We ran DFT (PBEsol) on CuNiSb (P4/nmm) (in the RhNiSb lattice) and found that its ρ0 × λ (∥ c) is 9.873 10⁻¹⁶ Ω m².
We ran PET-MAD-S 1.6 (machine-learned potential) on LuVN₂ (P6₃/mmc) and found that its V/N is 10.6 Å³/atom.
We ran DFT-LDA on Sc₂InAl₃Sb₆ (Pm) (remark: doubtful: it includes the strain energy of another functional's geometry) and found that its formation energy from the elements is -0.27 eV/atom.
When InGaAlBAs₂N₂ (P1) is calculated with PET-MAD-S 1.6 (machine-learned potential), the bulk modulus B is 73 GPa.